Computed values

compound & symmetry & case & functional & remark & result \\
\hline
uncovered (111) face of nickel & - & Mo atom (in Cl4Mo; bonded to 4 Cl, and to 3 Ni of the surface) of the adsorbed product of the step MoCl5 → MoCl4* + Cl*, surface coverage 1.20 nm⁻² & r2SCAN on r2SCAN+rVV10 geometries & the product may have lower forms & Mo Bader charge (ground state) 1.26 e; final-state Bader charge of Mo, including the core-hole charge 0.99 e; ground-state local spin moment of Mo 1.85 Bohr magnetons; Mo atomic spin moment (core-hole state) 2.11 Bohr magnetons; Bader electron gain ΔN of the adsorbate in response to core ionization (overestimates the transferred charge) 1.09 \\
the gas-phase silylation CrO2Cl2 + SiHCl3 → CrO2(SiCl3)Cl + HCl & - & - & CCSD(T)//ωB97X-D3(BJ) & not checked against measurements; a species has a lower, rearranged form & 298 K reaction enthalpy 38.2 kJ/mol \\
polar orthorhombic (Pca21) HfO2 with Ba on 6.25% of the cation sites and compensating vacancies on 3.12% of the O sites & - & (111) film at 0% biaxial strain, one quasi-random Hf30Ba2O62 cell & r2SCAN+rVV10 & - & mean Born effective charge on Ba atoms 2.86 e; mean Born effective charge on Hf atoms 5.16 e; mean Born effective charge on O atoms -2.59 e \\
H adatom on Cp-covered Ir(111) (2.5 Cp nm⁻²) & - & simulation cell of 1.61 nm² in the surface plane & r2SCAN+rVV10//rev-vdW-DF2 & the same calculation in rev-vdW-DF2 missed its lab check on clean surfaces; the clean surface's cell may differ in width & shift in adsorption energy vs. the clean surface (positive if weaker) 0.03 eV \\
an intermediate of the gas-phase ligand exchange WH(O)Cl3 + BH3 → WH2(O)Cl2 + BH2Cl & - & singlet, with both the old and the new bonds & ωB97X-D3(BJ) & - & r(B–Cl) for the bond made in the reaction 1.89 angstrom; bond order (Mayer) of the B–Cl bond formed on going from reactants to products 0.86 \\
β-Si$_3$N$_4$(0001) (NH$_2$: 6.0 nm⁻², NH: 6.0 nm⁻²) & - & band of the wag of NH2 bonded to Si (one mode per cell) at the reacting site before the step N-Hf(NH2)(NMe2)2* + NH3 → N-Hf(NH2)2(NMe2)* + HNMe2 (earlier: Hf(NMe2)4 binds at N-H and loses NMe2 as HNMe2, then NH3 replaces the grafted group's NMe2 with NH2, releasing HNMe2), lateral cell size 1.5 nm² & r2SCAN+rVV10 & such values missed their lab check in r2SCAN+rVV10; less sure, as it couples to atoms that were held & ν̃_harm 716 1/cm \\
gaseous SiH2(OMe2) & - & name: (dimethyl ether)dihydridosilicon & binary-encounter-Bethe (BEB) theory on G0W0 levels//ωB97X-D3(BJ) & this method missed its lab check & peak electron-impact total ionization cross section (TICS) 12.8 Å² \\
uncovered (0001) face of titanium & - & surface Ti atom (bonded to H and 9 Ti, and to O of the adsorbate; 0.1 Å above the adsorbate-free surface's top heavy atom; one of 2 alike) beside reacted EtOH (split into C2H5O (on Ti) and H (on Ti)), surface coverage 0.84 nm⁻² & r2SCAN on r2SCAN+rVV10 geometries & other products may be lower & Ti Bader charge (ground state) 0.51 e; final-state Bader charge of Ti, including the core-hole charge -0.18 e \\
reaction AlH3(N(CH3)3)* → AlH2(N(CH3)3)* + H* on Al-terminated Al3Ta(110) precovered with 5.7 I per nm² & - & simulation cell of 1.4 nm² in the surface plane & r2SCAN+rVV10//rev-vdW-DF2 & the same calculation in rev-vdW-DF2 missed its lab check on clean surfaces' barriers; the layer rearranges into a higher form than its reference, and a lower one may exist; an adsorbed state may be short-lived & forward barrier E$_a$,fwd, referenced to the adsorbed reactant 0.40 eV \\
4H-SiC & P63mc & S on C's site next to a vacancy of Si, on the hexagonal site of C and the quasi-cubic site of Si, net spin 2 μB at charge 0 and 1 μB at charge -1 & r²SCAN & the spin is unsure; such barriers missed their lab check, and real ones can be far lower & Marcus-theory energy barrier to electron capture, initial charge 0 0.63 eV; E$_b$ (Marcus), hole capture, q = -1 1.31 eV \\
hydroxylated ($\bar{1}$11) face of monoclinic-phase HfO$_2$ bearing 2.3 terminal and 2.3 bridging OH groups per square nanometer & - & C atom (bonded to O and Cr, and to O of the surface) of intact adsorbed Cr(CO)6, surface coverage 0.76 nm⁻² & HSE06 ΔSCF on r2SCAN+rVV10 geometries & not checked against measurements; a bond of the surface opens; less sure, as electrons probably drifted into a level that the hole pulls down & ΔBE(C 1s) vs. C bonded to O and Cr in Cr(CO)$_6$(g) -1.30 eV \\
the gas-phase protolysis HfI4 + HN(CH3)2 → Hf(N(CH3)2)I3 + HI & - & - & ωB97X-D3(BJ) & - & Δ$_r$S(298 K, 1 bar) 0.6 J/(mol K); ΔZPE of reaction -15.4 kJ/mol \\
amorphous ternary oxide containing indium and zinc in a mole ratio of 1 to 1 & - & Zn atom (neighbours O at 1.92, 1.96 and 1.97 Å; H at 1.73 Å; nearest metal Zn at 2.86 Å; 1.73 Å from the defect) at interstitial H (charge -1; as H on metal; nearest metals Zn at 1.7 Å, In at 1.9 Å, Zn at 2.9 Å, Zn at 3.3 Å and Zn at 3.4 Å) & LAK ΔSCF on r2SCAN geometries & not checked against measurements; a learned potential made the glass; usually not the lowest form at this charge; includes a lasting rearrangement of the glass; without the cell's charged background, about 0.2 eV higher per unit of positive charge & ΔBE(Zn 2p) relative to the Zn mean in the defect-free film 0.16 eV \\
CH$_3$C(CH$_3$)NCH adsorbate on a Ni/Si-terminated NiSi(010) slab (bulk axes b < a < c) & - & - & r2SCAN+rVV10//rev-vdW-DF2 & the same calculation in rev-vdW-DF2 missed its lab check & reaction energy to form it from the gases CH$_4$, NH$_3$ and H$_2$ 3.12 eV \\
initially bare α-MoO3(010), after adsorbing 5.4 HF per nm² & - & 1.29 nm² cell & r2SCAN+rVV10 & a rebuilt layer, which a real surface needn't reach; from a provisional projection; the slab may be too thin & initial mean ICOHP of intact Mo–O backbonds, surface Mo later bonded to 1 added F -5.70 eV; post-modification mean ICOHP of surviving back bonds to O at surface Mo bonded to 1 added F -5.90 eV \\
RuCl2(CO)3* + H* → RuCl(CO)3* + HCl* step on Al-terminated RuAl(100) bearing a H precoverage of 13.0 atoms per nm² & - & periodic surface cell of 1.07 square nanometres & harmonic transition-state theory on rev-vdW-DF2 & this method missed its lab check on clean surfaces' barriers; the layer rearranges into a higher form than its reference, and a lower one may exist; it may split as it lands; only an estimate, as no saddle converged; may be too fast, as any rise to the separated fragments isn't counted & log10 of the forward rate constant in s⁻¹ at 200 °C, per site at unit coverages -10.6; log10 of the forward rate constant in s⁻¹ at 300 °C, per site at unit coverages -6.4; log10 of the forward rate constant in s⁻¹ at 400 °C, per site at unit coverages -3.4 \\
TaSi$_2$ & P6$_2$22 & sulfur trapped by the silicon vacancy, S coordination: 5 Ta + 7 Si, vacancy E$_f$ included, S ref.: H$_2$S with H$_2$ evolved, Si ref.: pure element & PBEsol on rescaled r2SCAN geometries & not checked against measurements & E$_{sol}$ (no ZPE) 1.05 eV; E$_{sol}$ incl. r2SCAN ZPE 0.96 eV \\
Si(100)-(2×1), with one Cl on each dimer atom & - & etch step (*Si)2(*SiCl)SiCl → the surface without it + SiCl2(g) (SiCl2 leaving, with its neighbour's Cl; doped with P; P in place of a subsurface Si, two bonds from the site), 1.18 nm² cell & r2SCAN+rVV10 & a state is metallic, and so sensitive to the k-mesh; for the first to leave a perfect terrace; for very heavy doping, and the dopant's effect is uncertain by about 0.1 eV & ZPE correction to ΔE to the separated products -0.12 eV \\
HfZrO$_4$ & Pc & Mg-on-Hf substitution adjacent to a Ta-on-Hf substitution, polar orthorhombic phase, Hf and Zr in alternate (001) planes, charge 0, spin 1/2, about C1 symmetry, nucleus: Mg with 6 O at 2.08 to 2.29 Å, part of the defect, 2.1 Å from the atom with the most spin & HSE & the isotropic part lacks core polarization & ²⁵Mg isotropic hyperfine coupling constant 2.76 MHz; anisotropic ²⁵Mg hyperfine coupling constant b (A∥ = a + 2b) -0.25 MHz \\
amorphous ternary oxide containing indium and zinc in a mole ratio of 1 to 5 & - & Zn atom (bonded to 3 O and 1 H; to 4 O without the defect; 1.97 Å from the defect) at an O vacancy holding one H (charge +1; as H on metal; the missing O was bonded to 4 Zn; nearest metals Zn at 1.9 Å, Zn at 2.0 Å, Zn at 2.0 Å, Zn at 2.6 Å and In at 3.0 Å) & r²SCAN & such values missed their lab check; a learned potential made the glass & ⁶⁷Zn NMR quadrupolar coupling parameter C_Q 35.3 MHz; EFG asymmetry parameter η 0.57 \\
Si_Ir in a-Ir$_{45}$Ta$_{55}$ & - & arithmetic mean over sites & PBEsol on r2SCAN geometries & the same calculation in r2SCAN missed its lab check; a learned potential made the glass; only 1 site gave a value; sites were chosen for an easy hop of the host's atom & Q − Q$_{self}$ for the vacancy hop, with Ir as the self-diffusing atom (barrier difference less binding) -0.35 eV \\
clean MgO(100) surface & - & surface Mg atom (bonded to 5 O, and to C of the adsorbate; 0.2 Å above the adsorbate-free surface's top heavy atom) beside intact adsorbed hexafluorobutadiene, surface coverage 0.71 nm⁻² & HSE06 ΔSCF on r2SCAN+rVV10 geometries & its lab check passed, but had no case like this; its calibration, in a metal, may not carry over; at best metastable, as a reacted form is lower & E$_B$(Mg 2p3/2) (adsorbate-free surface E$_{vac}$ = 0, calibrated to one experimental line) 53.94 eV \\
ferroelectric LiTaO$_3$ & R3c & Bi-on-Ta substitution & r2SCAN with HSE06 band edges & a further charge may be stable & maximum stable charge state 0.00 e; lowest charge state that is stable -2 e \\
gaseous HfBr(NMe2)2 & - & name: bromobis(dimethylamido)hafnium & G0W0@ωB97X-D3(BJ)//ωB97X-D3(BJ) & not checked against measurements & binding energy of occupied level 19, counted from the highest, with levels of like energy grouped 27.3 eV; binding energy of occupied level 20, counted from the highest, with levels of like energy grouped 39.2 eV \\